With r2SCAN+D3(BJ), we obtain for a neutral vacancy on the Au sublattice (VAu) in AuNaS [No. 194] (24-atom cell, from the pure elements) (remark: doubtful: it includes the strain energy of another functional's geometry) a formation energy E_f of -0.3 eV.